Simulation summary

When a surface Hf atom (bonded to 7 O; 2.0 Å below the adsorbate-free surface's top heavy atom) beside intact adsorbed Hf(NEtMe)4 on hydroxylated monoclinic HfO2(-111) slab carrying 2.3 terminal OH groups, 2.3 bridging OH groups and 2.3 H2O molecules per square nanometer of surface (areal coverage of 0.76 per square nanometer) is calculated with r2SCAN on r2SCAN+rVV10 geometries (remark: at best metastable, as a reacted form is lower; a bond of the surface opens), the Bader atomic charge q(Hf) in the electronic ground state is 2.67 e and the final-state partial charge on Hf from Bader analysis, including the charge of the core hole is 2.82 e.